Simulation summary

formula	symmetry	method	shear modulus [GPa]	Young's modulus [GPa]
V3BiSr4K4O16	P1	r2SCAN+U	29	74
HfLu2N3	P-3m1	r²SCAN	172	408
Pd6La8Ca	R-3	r²SCAN	9	26
SnGa2ZnN4	Pc	r²SCAN	90	231
Sc30KSe45	C2/m	r²SCAN	13	31
VF4	P21/c	r2SCAN+U+rVV10	24	57
Zr4PdTe8	P-3m1	r²SCAN	25	63
B1 ScAs	-	r²SCAN	61	150